Cr3MnAl2 in P4mm
functional: r2SCAN meta-GGA
D<sub>calc</sub>: 5.37 g/cm³
energy relative to competing phases: 49 meV atom⁻¹
cohesive energy (E<sub>coh</sub>): 3.63 eV/atom
DOS at E<sub>F</sub>: 0.44 per eV per atom

Al<sub>4</sub>C<sub>2</sub>SeS in I-4
functional: r2SCAN meta-GGA
phononic thermal conductivity κ<sub>ph</sub> parallel to the crystallographic a axis at room temperature from the BTE at the r2SCAN level: 32.61 W/(m·K)
r2SCAN lattice thermal conductivity κ<sub>L</sub> in the b direction at room temperature from the phonon Boltzmann equation: 32.61 W/(m·K)
c-axis lattice thermal conductivity at room temperature from the Boltzmann transport equation with r2SCAN: 34.96 W/(m·K)
MFP below which phonons contribute 50% of κ<sub>lat</sub> at room temperature (r²SCAN, BTE): 160.4 nm
lattice contribution to the thermal conductivity at room temperature (directional average, single isotope per element, r2SCAN + BTE): 35.89 W/(m·K)
relative weight of four-phonon processes in the scattering of heat-conducting phonons at room temperature (r2SCAN Boltzmann transport): 3.6 %

Hf<sub>4</sub>ZrC<sub>4</sub> in C2/m
functional: r2SCAN meta-GGA
heat of formation: -1.00 eV/atom

Mn<sub>2</sub>GaPaO<sub>6</sub> in R3
functional: r2SCAN meta-GGA
remark: without LO-TO splitting
ω<sub>max</sub>(Γ): 628 1/cm

Ba<sub>2</sub>LaO<sub>3</sub> in Immm
functional: r2SCAN with the coupling to phonons
electronic heat capacity coefficient calculated with r2SCAN, after any correction for spin-orbit interaction: 5.46 mJ/(mol K²)

BeCdGe<sub>2</sub>As<sub>4</sub> in I-42m
functional: HSE06 hybrid DFT
calculated bandgap: 0.21 eV

LaZnAl<sub>3</sub> in I4mm, (1 0 0) facet
functional: r2SCAN meta-GGA
vacuum work function: 3.93 eV

Sc2SnTe4 in C2/m, (100) surface
functional: r2SCAN meta-GGA
remark: may be polar
E<sub>surf</sub>: 0.40 J/m²

FeSi-type TcSi, (3 2 1) facet
functional: r2SCAN meta-GGA
E<sub>surf</sub>: 2.65 J/m²

HfAs in P213
functional: r2SCAN meta-GGA
D<sub>calc</sub>: 11.34 g/cm³
energy relative to competing phases: 191 meV atom⁻¹
cohesive energy (E<sub>coh</sub>): 5.58 eV/atom
DOS at E<sub>F</sub>: 0.38 per eV per atom

Pb<sub>5</sub>Se<sub>6</sub> in C2/m
functional: the Boltzmann equation for a metal (r2SCAN, scaled by Ziman's formula, with PBEsol's spin-orbit correction)
ρ<sub>ph</sub>(77 K) from Ziman's formula (r2SCAN, with any SOC correction): 48.91 μΩ·cm

Cu<sub>4</sub>Au<sub>3</sub>Al in P4/mmm
functional: r2SCAN meta-GGA
volume: 14.2 Å³/atom

TaNb<sub>12</sub>In<sub>3</sub> in Fm-3
functional: r2SCAN meta-GGA
magnetization M: 0.00 Bohr magnetons per atom

TaMoB<sub>2</sub> in Amm2
functional: r2SCAN meta-GGA
volume: 10.8 Å³/atom

CaTi<sub>2</sub>SnO<sub>6</sub> in Pmn2<sub>1</sub>, gap: G0W0, wavelength: 633, thickness: 500
functional: r2SCAN with independent particles and G0W0's gap, at long wavelengths
independent-particle refractive index in the long-wavelength limit: 2.33
long-wavelength birefringence in the independent-particle approximation: 0.130

Zn<sub>5</sub>Te<sub>4</sub>Se in P3m1
functional: r2SCAN+rVV10
heat of formation: -0.57 eV/atom